Formula  Symmetry  System  Method  Result
VWS3Se  P3m1  -  HSE06+D3(BJ)  V/N 17.1 Å3/atom
Au2AgPd2Zn2  C2/m  on the lattice of Au2AgCu2Zn2  r²SCAN  density of states within about 0.2 eV of the Fermi energy 0.308 states/eV per atom